Co2VSe4 in Cm; r2SCAN meta-GGA; 44 component of the elastic stiffness tensor in Voigt notation 47.1 GPa; 55 component of the elastic stiffness tensor in Voigt notation 46.2 GPa; 66 component of the elastic stiffness tensor in Voigt notation 27.9 GPa; 15 component of the elastic stiffness tensor in Voigt notation -5.3 GPa; 25 component of the elastic stiffness tensor in Voigt notation 9.5 GPa; 35 component of the elastic stiffness tensor in Voigt notation 12.7 GPa
C14H11O4Rb in C2/c; r²SCAN+rVV10; 11 component of the elastic stiffness tensor in Voigt notation 43.2 GPa; 12 component of the elastic stiffness tensor in Voigt notation 4.6 GPa; 13 component of the elastic stiffness tensor in Voigt notation 8.8 GPa; 22 component of the elastic stiffness tensor in Voigt notation 17.0 GPa; 23 component of the elastic stiffness tensor in Voigt notation 9.2 GPa; 33 component of the elastic stiffness tensor in Voigt notation 30.9 GPa
C20H10CoN12 in P-1; r²SCAN+rVV10; 45 component of the elastic stiffness tensor in Voigt notation 2.5 GPa; 46 component of the elastic stiffness tensor in Voigt notation -4.3 GPa; 56 component of the elastic stiffness tensor in Voigt notation -3.1 GPa
Zr3IrPd in Cmcm; r2SCAN meta-GGA; 44 component of the elastic stiffness tensor in Voigt notation 39.5 GPa; 55 component of the elastic stiffness tensor in Voigt notation 39.4 GPa; 66 component of the elastic stiffness tensor in Voigt notation 36.7 GPa